Calculated properties

crystal  symmetry  method  r2SCAN gap with the coupling [eV]
triclinic C₁₇H₁₁BrN₂  P1̄, no. 2  r2SCAN with spin–orbit coupling  1.79
orthorhombic KThP₃O₁₀  P2₁2₁2₁, no. 19  r2SCAN with spin–orbit coupling  5.69
monoclinic Cd₂Sn₂AsP₃  C2, no. 5  r2SCAN with spin–orbit coupling  0.60
Li3AgO3  P42/mnm  r2SCAN with spin–orbit coupling  1.67